First-principles data

We ran GGA-PBEsol on trigonal Y$_{9}$In$_{3}$O$_{2}$ (P-3m1, No. 164) and found that its theoretical bandgap is 0.0 eV.
When hexagonal YNi$_{2}$Cd (P6$_{3}$/mmc, No. 194) is calculated with SCAN+rVV10 (remark: doubtful: it includes the strain energy of another functional's geometry), the formation energy is -0.3 eV per atom.
We ran HSE on tetragonal Ba$_{2}$NiP$_{2}$ (I4/mmm, No. 139) (remark: doubtful: it includes the strain energy of another functional's geometry) and found that its formation energy is -0.9 eV per atom.
We ran HSE on cubic MgCd$_{3}$Te$_{4}$ (Pm-3m, No. 221) and found that its theoretical bandgap is 0.0 eV.
When orthorhombic Sr$_{2}$Bi$_{2}$S$_{7}$ (Imma, No. 74) (at a pressure of 8 GPa) is calculated with PET-OMat-S (machine-learned potential), the V/N is 24 Å³/atom.
When tetragonal Mg$_{2}$CuScS$_{4}$ (I-42m, No. 121) is calculated with HSE, the theoretical bandgap is 3.2 eV.
When BeZnHg3Te5 (Pm, No. 6) is calculated with evGW0@r²SCAN, the theoretical E$_{g}$ (direct) is 0.808 eV.
When BaCaNH (P63mc) (+2.4% uniaxial strain along [0001], other dimensions held) is calculated with vdW-DF-cx, the conduction-band effective mass is 3.00 m₀.
We ran MS2 on orthorhombic BaSrRhH$_{5}$ (Imm2, No. 44) (under uniaxial strain of +2.4% in the [100] direction) and found that its V/N is 15 Å³/atom.
When monoclinic Ba$_{2}$SiO$_{2}$S$_{2}$ (P2$_{1}$/m, No. 11) is calculated with r²SCAN, the V/N is 22 Å³/atom.
When InLaS2 (R-3m) is calculated with HSE, the theoretical bandgap is 0.0 eV.
When orthorhombic FeCoPt (Pnma, No. 62) is calculated with r²SCAN, the DOS within ~0.4 eV of E$_{F}$ is 0.801 states/eV per atom, the spin polarization ratio near the Fermi energy is -62.99 % and the maximum site-projected spin moment is 3.117 μB.
We ran r²SCAN+D3(BJ) on monoclinic HfZrVTe$_{6}$ (Cm, No. 8) (collinear AFM, moments changing sign from one (110) plane to the next) and found that its magnetization M is 0.0 μB/atom.
When tetragonal Sc$_{4}$Bi$_{2}$SeS (I-4m2, No. 119) is calculated with GGA-PBEsol, the DOS within ~0.2 eV of E$_{F}$ is 0.504 states/eV per atom.
We ran GGA-PBEsol on Li2SnO3 (Cmc21) and found that its V/N is 12 Å³/atom.
We ran GGA-PBEsol on cubic HfWMn$_{4}$ (F-43m, No. 216) (under uniaxial strain of +4.5% in the [111] direction) (remark: doubtful: the average over energy may be far from the value at the Fermi level itself, and can even change the other way) and found that its DOS within ~0.2 eV of E$_{F}$ is 1.619 states/eV per atom.